{"compound": "Te48As30Ge11Si11 glass", "method": "r2SCAN with HSE06's shift", "remark": "a learned potential made the glass", "RI at 1550 nm": 3.824}
{"compound": "amorphous Ge28Sn5Se67", "method": "r2SCAN with HSE06's shift", "remark": "a learned potential made the glass; this method failed a lab check: Tauc gap, between like materials", "calculated Tauc gap energy E_T [eV]": 1.48}
{"compound": "CaO-Al2O3-SiO2 glass (molar ratio 47.9:19.8:32.3)", "method": "r²SCAN", "remark": "a learned potential made the glass", "static dielectric constant ε_0": 9.84}
{"compound": "amorphous Zn75W14Si11 oxide", "method": "r²SCAN", "remark": "a learned potential made the glass", "static dielectric constant ε_0": 11.6}